Compound & Space group & Method & Mean distance from Sr to its 7 nearest neighbours [Å] & Mean distance from Ba to its 7 nearest neighbours [Å] \\
\hline
Sn$_{2}$Sr$_{3}$BaS$_{8}$ & C2 & HSE06 & 3.156 & 3.263 \\